Computed values

Sr₂RhPdAl₆ (R-3m, no. 166); r2SCAN; reflectance dip wavelength 650 nm; R at the reflectance dip 51 %
Ba2Ca6Pt (Fm-3m); r2SCAN; reflectance dip wavelength 630 nm; R at the reflectance dip 57 %
CoRh2IrO8 (P2/m); r2SCAN+U; reflectance dip wavelength 670 nm; R at the reflectance dip 22 %
ScRhCuGa (F-43m, no. 216); r2SCAN; reflectance dip wavelength 480 nm; R at the reflectance dip 36 %